Task: estimate the r2SCAN+rVV10 result for La₄Rh₃ [I-43d].
Answer: net moment 0.00 μB/atom